Relaxed structures from a DFT study of Ge on Y's site next to N on O's site in Y2O3 (Ia-3)

They can include metastable forms and reference structures, such as a clean host or a free molecule. Learned potentials proposed many of the starting structures, and made any amorphous part.

A periodic cell (GeNO95Y63, charge +1, net moment 1 μB), relaxed in HSE06:
160
Lattice="0 -10.5872 -10.5872 10.5872 0 10.5872 -10.5872 -10.5872 0" pbc="T T T"
O -1.579 -11.855 -9.427
O -4.127 -14.284 -9.321
O -6.57 -17.015 -8.966
Y -7.961 -18.565 -8.032
Y -4.955 -15.872 -7.943
Y -2.64 -13.233 -7.942
Y -0.333 -10.587 -7.94
O -6.563 -14.712 -6.894
O -4.02 -11.747 -6.9
O 1.31 -9.435 -6.887
N -6.099 -19.98 -6.837
O -4.174 -17.497 -6.561
O -1.15 -12.191 -6.566
O -8.954 -17.166 -6.468
O -3.686 -14.613 -6.453
O -1.583 -9.32 -6.454
Y -5.295 -13.231 -5.64
Y 0.019 -7.939 -5.639
Y -2.652 -16.224 -5.29
Y -7.934 -15.538 -5.296
Y -2.646 -10.929 -5.296
Y 2.617 -10.312 -5.274
Y -5.244 -18.55 -4.928
Y -0.009 -13.234 -4.943
O -6.883 -17.172 -4.155
O -3.668 -19.904 -4.111
O -1.608 -14.617 -4.142
O 1.58 -11.854 -4.117
O -3.689 -9.318 -4.126
O -1.165 -17.484 -4.027
O -6.451 -14.277 -4.011
O -4.141 -12.187 -4.022
O 1.155 -8.994 -4.015
O -1.153 -6.899 -4.023
O 4.027 -9.432 -3.76
O -4.03 -17.053 -3.689
O -9.31 -14.715 -3.682
O 1.268 -14.723 -3.695
O -1.276 -11.749 -3.689
Y -2.645 -13.238 -2.662
Y 2.643 -7.942 -2.653
Y -2.64 -18.53 -2.63
Y -5.645 -15.878 -2.642
Y -0.343 -15.885 -2.649
Y -7.939 -13.224 -2.629
Y 2.643 -13.24 -2.639
Y -4.949 -10.584 -2.646
Y 0.335 -10.587 -2.633
Y 5.639 -10.595 -2.649
Y -2.644 -7.936 -2.646
Y -0.34 -5.292 -2.644
O -1.281 -20.019 -1.602
O 1.27 -17.04 -1.604
O -4.037 -14.701 -1.592
O 4.02 -11.739 -1.615
O -1.279 -9.438 -1.59
O 1.274 -6.457 -1.602
O -6.548 -11.743 -1.529
O -1.163 -14.282 -1.275
O -9.422 -12.181 -1.269
O 1.158 -12.196 -1.266
O 6.441 -8.989 -1.271
O 4.132 -6.894 -1.274
O -1.152 -3.686 -1.264
O -1.604 -17.151 -1.158
O 3.689 -14.604 -1.158
O -3.674 -11.867 -1.173
O 6.896 -11.858 -1.171
O 1.6 -9.316 -1.154
O -4.127 -8.993 -1.246
O -1.6 -6.566 -1.157
O -6.878 -14.584 -1.119
Y -0.002 -18.534 -0.354
Y -5.245 -13.213 -0.335
Y 5.296 -13.236 -0.346
Y -0.008 -7.938 -0.337
Y 2.645 -16.222 -0.003
Y -2.647 -15.545 -0.007
Y 2.644 -10.935 0.004
Y -7.927 -10.847 0.006
Y -2.654 -10.264 -0.02
Y 7.941 -10.247 0.004
Y 2.653 -5.635 0.009
Y -2.639 -4.955 0.006
Y 0.003 -13.24 0.341
Y -5.346 -7.928 0.315
Y 5.292 -7.946 0.349
Y 0.029 -2.639 0.347
O -7.059 -9.106 0.923
O -1.615 -11.866 1.149
O 1.598 -14.613 1.158
O 3.685 -9.318 1.162
O -3.688 -6.607 1.17
O 6.9 -6.565 1.159
O 1.647 -3.998 1.183
O 1.151 -17.491 1.269
O -4.155 -14.279 1.27
O 4.133 -12.193 1.267
O -1.235 -8.988 1.275
O 9.439 -8.987 1.273
O 1.148 -6.891 1.273
O -6.158 -11.816 1.5
O -1.282 -14.727 1.604
O 1.256 -11.745 1.608
O 6.567 -9.429 1.607
O 4.022 -6.459 1.609
O -1.256 -4.133 1.604
O 1.329 -1.143 1.605
O -4.184 -9.604 1.666
Y -2.642 -13.265 2.616
Y 2.645 -13.232 2.648
Ge -5.325 -10.658 2.625
Y -0.367 -10.591 2.644
Y 4.946 -10.587 2.648
Y 2.642 -7.943 2.648
Y 7.95 -7.943 2.648
Y 0.355 -5.281 2.644
Y 0.355 -15.887 2.653
Y -2.669 -7.937 2.68
Y 5.638 -5.306 2.651
Y 2.656 -2.597 2.719
O -4.141 -11.677 3.548
O 1.252 -9.429 3.68
O -1.298 -6.464 3.672
O 9.327 -6.452 3.693
O 4.024 -4.136 3.677
O 1.153 -14.275 4.026
O -1.22 -12.191 4.02
O 4.128 -8.979 4.026
O 6.46 -6.895 4.027
O 1.179 -3.656 4.019
O 3.687 -11.854 4.133
O -1.625 -9.321 4.138
O 1.588 -6.554 4.136
O 6.904 -3.996 4.132
O 3.634 -1.35 4.273
Y -0.004 -7.941 4.945
Y 5.261 -2.661 4.964
Y -2.655 -10.921 5.305
Y 2.642 -10.239 5.29
Y 7.949 -5.637 5.294
Y 2.645 -4.952 5.295
Y -0.001 -13.234 5.638
Y 5.295 -7.941 5.64
O 3.69 -6.566 6.445
O 1.606 -11.858 6.455
O 8.99 -4.022 6.455
O 6.462 -1.596 6.528
O 1.157 -8.977 6.551
O 4.133 -3.696 6.566
O -1.283 -11.734 6.878
O 4.021 -9.437 6.906
O 6.57 -6.453 6.898
Y 0.342 -10.588 7.934
Y 2.642 -7.939 7.936
Y 4.957 -5.291 7.936
Y 7.948 -2.651 7.942
O 6.571 -4.135 8.983
O 4.141 -6.873 9.301
O 1.569 -9.327 9.388

A periodic cell (GeNO95Y63), relaxed in HSE06:
160
Lattice="0 -10.5872 -10.5872 10.5872 0 10.5872 -10.5872 -10.5872 0" pbc="T T T"
O -1.582 -11.856 -9.43
O -4.123 -14.277 -9.319
O -6.554 -16.991 -8.975
Y -7.881 -18.595 -7.983
Y -4.945 -15.868 -7.939
Y -2.636 -13.228 -7.94
Y -0.331 -10.584 -7.938
O -6.561 -14.708 -6.889
O -4.022 -11.741 -6.898
O 1.289 -9.433 -6.901
N -6.208 -19.909 -6.786
O -4.129 -17.453 -6.555
O -1.151 -12.186 -6.564
O -8.955 -17.159 -6.464
O -1.594 -9.32 -6.454
O -3.681 -14.594 -6.445
Y -5.296 -13.228 -5.636
Y 0.034 -7.947 -5.646
Y -2.651 -16.22 -5.286
Y -7.936 -15.538 -5.295
Y -2.645 -10.928 -5.294
Y 2.694 -10.306 -5.34
Y -5.282 -18.594 -5.013
Y 0.009 -13.223 -4.942
O -6.882 -17.173 -4.171
O -3.679 -19.903 -4.125
O -1.602 -14.607 -4.131
O 1.563 -11.852 -4.087
O -3.692 -9.318 -4.123
O -1.16 -17.483 -4.025
O -6.452 -14.274 -4.008
O -4.145 -12.184 -4.016
O 1.167 -8.983 -4.026
O -1.153 -6.898 -4.027
O -4.024 -17.041 -3.69
O -9.312 -14.711 -3.68
O 1.27 -14.726 -3.693
O -1.284 -11.74 -3.687
O 4.029 -9.432 -3.715
Y -5.636 -15.888 -2.654
Y -2.642 -13.232 -2.658
Y 2.643 -13.231 -2.651
Y 0.352 -10.583 -2.651
Y 2.653 -7.95 -2.67
Y -2.656 -18.523 -2.643
Y -0.344 -15.882 -2.648
Y -7.94 -13.224 -2.622
Y -4.95 -10.581 -2.639
Y 5.633 -10.587 -2.649
Y -2.64 -7.938 -2.648
Y -0.34 -5.294 -2.646
O -1.287 -20.017 -1.607
O 1.268 -17.044 -1.608
O -4.042 -14.689 -1.584
O 4.023 -11.743 -1.606
O -1.28 -9.435 -1.59
O 1.273 -6.455 -1.604
O -6.55 -11.738 -1.516
O -1.165 -14.279 -1.267
O -9.424 -12.183 -1.268
O 1.159 -12.197 -1.256
O 6.443 -8.988 -1.27
O 4.138 -6.89 -1.277
O -1.153 -3.686 -1.266
O -1.609 -17.146 -1.157
O 3.687 -14.606 -1.153
O -3.679 -11.861 -1.164
O 6.897 -11.86 -1.167
O 1.604 -9.316 -1.155
O -4.129 -8.985 -1.249
O -1.599 -6.564 -1.159
O -6.878 -14.578 -1.115
Y 0.002 -18.529 -0.346
Y -5.252 -13.203 -0.325
Y 5.291 -13.239 -0.347
Y -0.005 -7.943 -0.343
Y 2.642 -16.231 0.009
Y -2.649 -15.54 -0.004
Y 2.641 -10.938 0.002
Y -7.926 -10.844 0.028
Y -2.663 -10.253 -0.009
Y 7.942 -10.245 -0.001
Y 2.654 -5.639 0.003
Y -2.638 -4.952 0.007
Y -0.002 -13.236 0.349
Y -5.342 -7.922 0.324
Y 5.291 -7.947 0.345
Y 0.029 -2.642 0.349
O -7.082 -9.072 0.879
O 1.594 -14.608 1.161
O -1.622 -11.857 1.153
O 3.685 -9.322 1.162
O -3.678 -6.596 1.17
O 6.901 -6.568 1.156
O 1.636 -4.013 1.173
O 1.149 -17.48 1.268
O -4.169 -14.275 1.273
O 4.131 -12.196 1.271
O -1.228 -8.984 1.277
O 9.431 -8.988 1.271
O 1.154 -6.903 1.269
O -1.296 -14.713 1.615
O -6.194 -11.755 1.568
O 1.253 -11.743 1.615
O 6.564 -9.43 1.605
O 4.025 -6.468 1.602
O -1.259 -4.133 1.605
O 1.318 -1.155 1.608
O -4.176 -9.582 1.667
Y 0.357 -15.899 2.649
Y -2.674 -13.24 2.617
Y 2.642 -13.234 2.65
Y -0.373 -10.588 2.647
Y 4.945 -10.588 2.647
Y 2.642 -7.944 2.646
Y 7.951 -7.946 2.647
Y 0.353 -5.289 2.642
Ge -5.386 -10.523 2.706
Y -2.679 -7.935 2.685
Y 5.64 -5.313 2.651
Y 2.661 -2.608 2.726
O -4.19 -11.631 3.585
O 1.252 -9.433 3.681
O -1.285 -6.468 3.675
O 9.324 -6.455 3.688
O 4.026 -4.18 3.667
O 1.151 -14.271 4.027
O -1.234 -12.19 4.018
O 4.129 -8.981 4.027
O 6.46 -6.902 4.028
O 1.158 -3.686 4.016
O 3.685 -11.853 4.135
O -1.626 -9.322 4.141
O 1.594 -6.566 4.135
O 6.905 -3.997 4.124
O 3.499 -1.533 4.396
Y -0.006 -7.941 4.946
Y 5.243 -2.669 4.969
Y -2.677 -10.921 5.301
Y 2.64 -10.239 5.293
Y 7.951 -5.639 5.289
Y 2.644 -4.954 5.294
Y -0.008 -13.233 5.637
Y 5.293 -7.941 5.643
O 3.685 -6.577 6.446
O 1.603 -11.859 6.455
O 8.988 -4.023 6.453
O 6.451 -1.603 6.538
O 1.157 -8.98 6.552
O 4.14 -3.722 6.577
O -1.289 -11.737 6.878
O 4.02 -9.443 6.908
O 6.57 -6.454 6.895
Y 0.336 -10.587 7.938
Y 2.641 -7.944 7.946
Y 4.953 -5.296 7.943
Y 7.942 -2.65 7.941
O 6.571 -4.138 8.986
O 4.139 -6.876 9.3
O 1.557 -9.333 9.387

A periodic cell (GeNO95Y63, charge -2), relaxed in HSE06:
160
Lattice="0 -10.5872 -10.5872 10.5872 0 10.5872 -10.5872 -10.5872 0" pbc="T T T"
O -1.691 -11.839 -9.398
O -4.166 -14.266 -9.307
O -6.571 -17.021 -8.973
Y -0.349 -10.584 -7.959
Y -7.949 -18.538 -7.937
Y -4.948 -15.877 -7.935
Y -2.651 -13.222 -7.928
O -6.572 -14.721 -6.899
O -4.041 -11.733 -6.876
O 1.247 -9.404 -6.888
O -6.468 -19.54 -6.559
O -4.126 -17.488 -6.566
O -1.17 -12.175 -6.549
O -8.994 -17.142 -6.449
O -3.706 -14.613 -6.433
O -1.628 -9.293 -6.434
Y -5.299 -13.235 -5.634
Y -0.004 -7.94 -5.63
Y -2.625 -16.229 -5.308
Y -7.944 -15.539 -5.293
Y -2.647 -10.925 -5.288
Y 2.641 -10.279 -5.329
Y -5.295 -18.534 -4.955
Y 0.005 -13.248 -4.957
O -3.682 -19.904 -4.141
O -6.896 -17.158 -4.148
O -1.613 -14.616 -4.123
O 1.578 -11.852 -4.105
O -3.692 -9.304 -4.126
O -1.144 -17.489 -4.031
O -6.449 -14.294 -4.034
O -4.14 -12.193 -4.023
O 1.139 -8.987 -4.02
O -1.164 -6.886 -4.007
O -4.01 -17.045 -3.699
O -9.323 -14.734 -3.695
O -1.292 -11.736 -3.674
O 4.026 -9.444 -3.704
O 1.271 -14.712 -3.625
Y -2.638 -18.531 -2.656
Y -5.634 -15.893 -2.652
Y -2.647 -13.236 -2.65
Y 5.638 -10.586 -2.655
Y 2.646 -7.962 -2.665
Y -0.346 -15.879 -2.643
Y -7.939 -13.246 -2.641
Y 2.642 -13.226 -2.648
Y -4.948 -10.59 -2.647
Y 0.338 -10.592 -2.649
Y -2.652 -7.928 -2.636
Y -0.349 -5.279 -2.614
O -6.555 -11.773 -1.665
O -1.264 -20.025 -1.609
O 1.265 -17.045 -1.598
O -4.009 -14.741 -1.617
O 4.023 -11.733 -1.594
O -1.283 -9.424 -1.605
O 1.265 -6.493 -1.644
O -1.159 -14.277 -1.264
O -9.422 -12.207 -1.329
O 1.152 -12.189 -1.254
O -4.145 -8.976 -1.267
O 6.457 -8.978 -1.279
O 4.151 -6.93 -1.302
O -1.197 -3.663 -1.27
O -1.602 -17.16 -1.16
O -6.88 -14.631 -1.176
O -3.678 -11.857 -1.171
O 6.888 -11.848 -1.16
O 1.607 -9.332 -1.165
O 3.68 -14.605 -1.138
O -1.609 -6.552 -1.14
Y -5.297 -13.231 -0.355
Y 0.007 -7.949 -0.351
Y 0.007 -18.547 -0.347
Y 5.288 -13.229 -0.345
Y 2.642 -16.229 0.005
Y -2.647 -15.539 -0.001
Y -7.927 -10.931 0.016
Y 2.644 -10.934 0.002
Y -2.66 -10.238 0.003
Y 7.933 -10.235 0.006
Y 2.62 -5.652 -0.019
Y -2.646 -4.919 0.02
Y -0.002 -13.234 0.349
Y 5.291 -7.937 0.339
Y 0.022 -2.61 0.348
Y -5.299 -7.932 0.358
O 1.304 -4.231 0.85
O 1.602 -14.611 1.163
O -6.297 -12.043 1.173
O -1.602 -11.856 1.151
O -6.91 -9.268 1.156
O 3.703 -9.328 1.15
O 6.903 -6.568 1.152
O -3.694 -6.546 1.163
O 1.148 -17.481 1.27
O -4.127 -14.284 1.262
O 4.128 -12.194 1.275
O -1.161 -8.992 1.263
O 9.404 -8.956 1.267
O 1.186 -6.999 1.265
O 1.139 -0.949 1.404
O -1.266 -14.725 1.601
O 1.269 -11.749 1.609
O -4.008 -9.397 1.6
O 6.555 -9.423 1.607
O 4.033 -6.455 1.594
O -1.341 -4.116 1.651
Y 0.343 -15.883 2.649
Y -2.653 -13.232 2.644
Y 2.644 -13.235 2.65
Y -0.347 -10.586 2.644
Y 4.948 -10.588 2.649
Y -2.635 -7.93 2.637
Y 2.656 -7.939 2.641
Y 0.365 -5.25 2.596
Y 5.639 -5.29 2.647
Y -5.63 -10.595 2.652
Y 7.934 -7.938 2.652
Ge 2.966 -2.537 2.845
O -3.984 -11.738 3.69
O 1.278 -9.448 3.684
O -1.259 -6.463 3.671
O 9.315 -6.445 3.693
O 4.096 -4.21 3.795
O 1.156 -14.277 4.023
O -1.143 -12.195 4.02
O 4.152 -8.996 4.029
O 6.451 -6.896 4.029
O 3.682 -11.862 4.133
O -1.597 -9.318 4.128
O 1.641 -6.602 4.126
O 6.947 -4.027 4.118
O 1.021 -3.851 4.136
N 3.656 -1.349 4.079
Y 0.018 -7.93 4.923
Y 5.294 -2.663 4.97
Y -2.639 -10.935 5.289
Y 2.65 -10.24 5.292
Y 7.943 -5.636 5.298
Y 2.614 -4.938 5.279
Y 0 -13.237 5.643
Y 5.287 -7.927 5.645
O 1.61 -11.864 6.429
O 3.683 -6.562 6.465
O 8.98 -4.021 6.462
O 1.165 -8.981 6.551
O 4.135 -3.679 6.606
O 6.465 -1.593 6.572
O -1.263 -11.747 6.895
O 4.026 -9.422 6.898
O 6.558 -6.441 6.905
Y 0.363 -10.594 7.935
Y 2.645 -7.937 7.937
Y 4.933 -5.285 7.946
Y 7.938 -2.64 7.948
O 6.55 -4.125 8.988
O 4.128 -6.893 9.325
O 1.615 -9.312 9.403

A periodic cell (GeNO95Y63, charge +1, net moment 1 μB), relaxed in DD-r2SCAN (26.7% exact exchange):
160
Lattice="0 -10.5661 -10.5661 10.5661 0 10.5661 -10.5661 -10.5661 0" pbc="T T T"
O -1.577 -11.831 -9.408
O -4.12 -14.255 -9.303
O -6.557 -16.982 -8.947
Y -7.945 -18.528 -8.013
Y -4.948 -15.839 -7.927
Y -2.636 -13.206 -7.926
Y -0.331 -10.566 -7.924
O -6.551 -14.683 -6.88
O -4.013 -11.723 -6.886
O 1.308 -9.417 -6.874
N -6.078 -19.944 -6.83
O -1.149 -12.166 -6.553
O -4.168 -17.462 -6.548
O -8.935 -17.132 -6.455
O -3.68 -14.583 -6.44
O -1.581 -9.302 -6.441
Y -5.286 -13.204 -5.627
Y 0.018 -7.923 -5.625
Y -2.648 -16.19 -5.28
Y -7.92 -15.508 -5.284
Y -2.642 -10.906 -5.285
Y 2.612 -10.295 -5.265
Y -5.236 -18.512 -4.92
Y -0.01 -13.209 -4.936
O -3.662 -19.864 -4.103
O -6.871 -17.137 -4.147
O -1.607 -14.589 -4.133
O 1.575 -11.831 -4.108
O -3.683 -9.3 -4.117
O -1.165 -17.45 -4.019
O -6.44 -14.248 -4.003
O -4.135 -12.163 -4.013
O 1.153 -8.977 -4.008
O -1.151 -6.886 -4.015
O 4.018 -9.413 -3.754
O -4.024 -17.019 -3.681
O -9.293 -14.685 -3.674
O 1.263 -14.694 -3.688
O -1.276 -11.726 -3.681
Y -2.642 -13.212 -2.655
Y -2.637 -18.493 -2.624
Y -0.343 -15.853 -2.644
Y -5.634 -15.845 -2.635
Y -7.924 -13.197 -2.623
Y 2.635 -13.214 -2.634
Y -4.943 -10.563 -2.64
Y 0.331 -10.567 -2.628
Y 5.624 -10.573 -2.644
Y -2.64 -7.921 -2.64
Y 2.637 -7.927 -2.647
Y -0.338 -5.281 -2.639
O -1.28 -19.979 -1.598
O 1.266 -17.006 -1.6
O -4.031 -14.67 -1.587
O 4.01 -11.716 -1.612
O -1.278 -9.42 -1.587
O 1.27 -6.445 -1.599
O -6.536 -11.72 -1.525
O -1.163 -14.253 -1.272
O -9.404 -12.156 -1.265
O 1.153 -12.172 -1.263
O 6.426 -8.971 -1.268
O 4.122 -6.881 -1.271
O -1.151 -3.678 -1.261
O -1.603 -17.116 -1.155
O 3.68 -14.575 -1.155
O -3.67 -11.843 -1.169
O 6.881 -11.834 -1.169
O 1.596 -9.297 -1.152
O -4.121 -8.975 -1.243
O -1.598 -6.552 -1.155
O -6.866 -14.554 -1.115
Y -0.003 -18.497 -0.351
Y -5.239 -13.184 -0.329
Y 5.283 -13.209 -0.344
Y -0.01 -7.923 -0.334
Y 2.639 -16.188 -0.003
Y -2.644 -15.516 -0.006
Y 2.637 -10.911 0.004
Y -7.912 -10.824 0.007
Y -2.651 -10.245 -0.019
Y 7.924 -10.228 0.004
Y 2.646 -5.623 0.009
Y -2.635 -4.946 0.006
Y 0 -13.214 0.339
Y -5.334 -7.912 0.313
Y 5.279 -7.93 0.347
Y 0.027 -2.635 0.345
O -7.043 -9.089 0.923
O -1.615 -11.842 1.148
O 1.594 -14.584 1.156
O 3.675 -9.3 1.16
O -3.682 -6.594 1.167
O 6.885 -6.553 1.157
O 1.644 -3.99 1.181
O 1.148 -17.456 1.267
O -4.15 -14.25 1.27
O 4.123 -12.169 1.265
O -1.234 -8.97 1.273
O 9.419 -8.969 1.271
O 1.144 -6.878 1.27
O -6.141 -11.784 1.502
O -1.28 -14.698 1.602
O 1.251 -11.722 1.605
O 6.553 -9.41 1.604
O 4.013 -6.447 1.606
O -1.255 -4.124 1.601
O 1.326 -1.141 1.602
O -4.181 -9.589 1.666
Y 0.351 -15.855 2.647
Y -2.64 -13.238 2.613
Y 2.638 -13.205 2.642
Ge -5.309 -10.639 2.617
Y -0.366 -10.57 2.639
Y 4.937 -10.566 2.643
Y 2.635 -7.927 2.643
Y 7.933 -7.927 2.643
Y 0.351 -5.27 2.64
Y 5.624 -5.297 2.647
Y -2.667 -7.923 2.674
Y 2.654 -2.591 2.712
O -4.139 -11.65 3.535
O 1.247 -9.411 3.673
O -1.297 -6.452 3.664
O 9.308 -6.44 3.685
O 4.015 -4.13 3.669
O 1.148 -14.246 4.018
O -1.221 -12.167 4.012
O 4.118 -8.96 4.018
O 6.446 -6.883 4.02
O 1.175 -3.649 4.011
O 3.678 -11.83 4.125
O -1.626 -9.303 4.128
O 1.583 -6.542 4.128
O 6.889 -3.989 4.124
O 3.624 -1.352 4.265
Y -0.007 -7.925 4.937
Y 5.249 -2.655 4.955
Y -2.655 -10.898 5.292
Y 2.635 -10.22 5.28
Y 7.932 -5.624 5.284
Y 2.639 -4.943 5.284
Y -0.004 -13.207 5.625
Y 5.283 -7.925 5.628
O 1.601 -11.834 6.442
O 3.681 -6.553 6.432
O 8.97 -4.014 6.443
O 1.153 -8.959 6.538
O 6.446 -1.593 6.514
O 4.123 -3.689 6.553
O -1.283 -11.71 6.864
O 4.011 -9.419 6.893
O 6.555 -6.44 6.885
Y 0.337 -10.566 7.918
Y 2.636 -7.923 7.921
Y 4.947 -5.28 7.92
Y 7.93 -2.645 7.925
O 6.557 -4.126 8.965
O 4.131 -6.86 9.283
O 1.565 -9.309 9.37

A periodic cell (GeNO95Y63), relaxed in DD-r2SCAN (26.7% exact exchange):
160
Lattice="0 -10.5661 -10.5661 10.5661 0 10.5661 -10.5661 -10.5661 0" pbc="T T T"
O -1.58 -11.831 -9.412
O -4.115 -14.247 -9.301
O -6.541 -16.956 -8.957
Y -7.865 -18.557 -7.966
Y -4.938 -15.834 -7.924
Y -2.632 -13.201 -7.925
Y -0.328 -10.563 -7.923
O -6.548 -14.678 -6.876
O -4.015 -11.717 -6.885
O 1.286 -9.414 -6.888
N -6.187 -19.877 -6.779
O -1.149 -12.161 -6.551
O -4.122 -17.416 -6.542
O -8.935 -17.125 -6.452
O -3.674 -14.563 -6.433
O -1.591 -9.301 -6.441
Y -5.286 -13.2 -5.624
Y 0.033 -7.931 -5.633
Y -2.646 -16.185 -5.277
Y -7.92 -15.508 -5.285
Y -2.64 -10.904 -5.283
Y 2.688 -10.287 -5.329
Y -5.272 -18.555 -5.006
Y 0.009 -13.196 -4.935
O -6.869 -17.138 -4.163
O -3.672 -19.862 -4.118
O -1.6 -14.577 -4.123
O 1.56 -11.826 -4.081
O -3.686 -9.299 -4.115
O -1.159 -17.447 -4.018
O -6.44 -14.244 -4.001
O -4.138 -12.159 -4.008
O 1.165 -8.965 -4.019
O -1.15 -6.884 -4.019
O -4.018 -17.007 -3.683
O -9.295 -14.681 -3.673
O 1.267 -14.695 -3.686
O -1.282 -11.716 -3.679
O 4.021 -9.412 -3.708
Y -2.639 -13.206 -2.652
Y 2.647 -7.933 -2.665
Y -2.651 -18.485 -2.638
Y -5.624 -15.854 -2.648
Y -0.342 -15.849 -2.643
Y -7.925 -13.196 -2.618
Y 2.638 -13.203 -2.648
Y -4.943 -10.559 -2.634
Y 0.349 -10.561 -2.646
Y 5.62 -10.565 -2.645
Y -2.635 -7.922 -2.643
Y -0.338 -5.283 -2.641
O -1.286 -19.976 -1.605
O 1.265 -17.01 -1.605
O -4.036 -14.658 -1.58
O 4.015 -11.719 -1.604
O -1.278 -9.415 -1.587
O 1.27 -6.442 -1.601
O -6.538 -11.713 -1.514
O -1.164 -14.249 -1.265
O -9.406 -12.158 -1.265
O 1.156 -12.172 -1.254
O 6.429 -8.969 -1.268
O 4.129 -6.875 -1.274
O -1.151 -3.678 -1.264
O -1.607 -17.111 -1.155
O 3.679 -14.576 -1.152
O -3.674 -11.837 -1.161
O 6.883 -11.836 -1.166
O 1.6 -9.296 -1.153
O -4.121 -8.966 -1.247
O -1.597 -6.55 -1.158
O -6.865 -14.547 -1.112
Y 0.002 -18.492 -0.343
Y -5.246 -13.171 -0.318
Y 5.28 -13.212 -0.345
Y -0.006 -7.926 -0.341
Y 2.637 -16.197 0.008
Y -2.645 -15.51 -0.004
Y 2.635 -10.914 0.001
Y -7.912 -10.82 0.028
Y -2.659 -10.233 -0.009
Y 7.926 -10.226 -0.002
Y 2.648 -5.625 0.003
Y -2.633 -4.943 0.006
Y -0.003 -13.209 0.346
Y -5.33 -7.907 0.322
Y 5.279 -7.931 0.342
Y 0.028 -2.637 0.346
O -7.069 -9.053 0.874
O 1.591 -14.579 1.157
O -1.62 -11.833 1.151
O 3.677 -9.303 1.159
O -3.671 -6.583 1.168
O 6.887 -6.554 1.153
O 1.634 -4.003 1.17
O 1.148 -17.447 1.266
O -4.162 -14.246 1.271
O 4.122 -12.171 1.268
O -1.228 -8.965 1.274
O 9.412 -8.97 1.267
O 1.151 -6.888 1.266
O -1.294 -14.683 1.611
O -6.176 -11.725 1.568
O 1.25 -11.719 1.612
O 6.55 -9.411 1.602
O 4.016 -6.455 1.599
O -1.257 -4.124 1.601
O 1.315 -1.152 1.604
O -4.172 -9.571 1.664
Y 0.354 -15.866 2.642
Y -2.671 -13.211 2.611
Y 2.637 -13.207 2.643
Y -0.371 -10.566 2.641
Y 4.936 -10.566 2.642
Y 2.636 -7.928 2.641
Y 7.935 -7.93 2.642
Y 0.349 -5.278 2.638
Y 5.627 -5.304 2.646
Ge -5.37 -10.504 2.697
Y -2.678 -7.922 2.679
Y 2.658 -2.602 2.716
O -4.187 -11.605 3.571
O 1.248 -9.414 3.673
O -1.284 -6.456 3.666
O 9.305 -6.442 3.68
O 4.018 -4.172 3.658
O 1.148 -14.242 4.018
O -1.234 -12.166 4.01
O 4.12 -8.962 4.019
O 6.447 -6.888 4.02
O 1.155 -3.678 4.006
O 3.676 -11.828 4.126
O -1.625 -9.304 4.131
O 1.59 -6.552 4.127
O 6.891 -3.989 4.116
O 3.49 -1.532 4.388
Y -0.008 -7.925 4.937
Y 5.233 -2.663 4.959
Y -2.676 -10.898 5.288
Y 2.633 -10.22 5.281
Y 7.935 -5.625 5.278
Y 2.639 -4.944 5.281
Y -0.009 -13.205 5.622
Y 5.281 -7.925 5.63
O 1.599 -11.834 6.441
O 3.677 -6.563 6.433
O 8.969 -4.014 6.44
O 1.154 -8.962 6.538
O 6.437 -1.6 6.523
O 4.132 -3.713 6.563
O -1.288 -11.713 6.862
O 4.011 -9.424 6.894
O 6.556 -6.44 6.881
Y 0.332 -10.565 7.92
Y 2.635 -7.928 7.93
Y 4.944 -5.285 7.926
Y 7.925 -2.644 7.924
O 6.557 -4.129 8.967
O 4.131 -6.863 9.281
O 1.552 -9.315 9.367
